Calculated properties

[SCAN] Al3BAs4 (Cm, No. 8), same cell size and shape as Ga3BAs4: theoretical smallest direct gap = 1.207 eV